compound  symmetry  measured  method  result
trigonal Ba3TiTc2O9  No. 164  -  r2SCAN linear response  magnon bandwidth by linear response 166 meV; Curie-Weiss temperature by linear response -1058 K; magnon speed by linear response 63.4 km/s
spinel Ni2CoO4  Fd-3m  -  r2SCAN linear response  magnon bandwidth by linear response 313 meV; Curie-Weiss temperature by linear response 1304 K; spin-wave stiffness by linear response 1199 meV Å²; mean-field Curie temperature by linear response 1304 K
orthorhombic NaNiF4  No. 36  -  r2SCAN linear response  magnon bandwidth by linear response 219 meV; Curie-Weiss temperature by linear response -199 K; magnon speed by linear response 84.5 km/s; mean-field Néel temperature by linear response 301 K
rhombohedral YCuO3  No. 167  -  r2SCAN linear response  magnon bandwidth by linear response 514 meV; Curie-Weiss temperature by linear response -791 K; magnon speed by linear response 176.9 km/s
monoclinic Bi2FeCrO6  No. 7  -  r2SCAN linear response  magnon bandwidth by linear response 79 meV; Curie-Weiss temperature by linear response -552 K; magnon speed by linear response 17.2 km/s; mean-field Néel temperature by linear response 668 K
alpha-MoCl3  -  -  r2SCAN linear response  magnon bandwidth by linear response 53 meV; Curie-Weiss temperature by linear response -276 K; magnon speed by linear response 21.4 km/s; mean-field Néel temperature by linear response 286 K
cubic CoS  No. 216  CoS (P63/mmc): Curie-Weiss temperature -632 K  r2SCAN linear response  magnon bandwidth by linear response 122 meV; Curie-Weiss temperature by linear response -759 K; magnon speed by linear response 43.4 km/s
K2NiF4-type La2NiO4  -  La2NiO4 (phase not stated): Curie-Weiss temperature -500 K (approximate, from high-temperature Curie-Weiss region above 200 K)  r2SCAN linear response  magnon bandwidth by linear response 177 meV; Curie-Weiss temperature by linear response -541 K; magnon speed by linear response 74.0 km/s; mean-field Néel temperature by linear response 595 K